Simulation summary

Formula & Case & Functional & Remark & Result \\
\hline
SiO$_{2}$(101) surface in the α-cristobalite phase with a silanol number of 4.9 OH/nm² (single silanols) & etch step (*O)3Si(CH3) + CF3(g) → (*O)3Si(CH2•) + CHF3(g) (CF3• taking H), simulation box with 1.63 nm² in-plane area & r2SCAN+rVV10 & not checked against measurements & adsorption energy ΔE$_{ads}$ of the unreacted species (more negative = more strongly bound) -0.28 eV; net energy change from isolated reactants to isolated products -0.09 eV; ΔE (separated reactants → adsorbed products) -0.39 eV; energy required to desorb the volatile reaction product 0.31 eV \\
free-standing (101) slab of nonpolar orthorhombic (Pbcn) Hf$_{0.5}$Zr$_{0.5}$O$_{2}$ with 8 cation layers & clean slab, Hf and Zr on alternating planes, indexed to a 4.9 × 5.7 × 5.2 Å bulk cell & r2SCAN+rVV10 & not checked against measurements; it may have no barrier to the lower form; only metastable & σ$_{surf}$ along the 5.69 Å cell vector (tension-positive convention) 2.59 N/m; shear surface stress along the 5.69 Å cell edge (absolute value) 0.30 N/m \\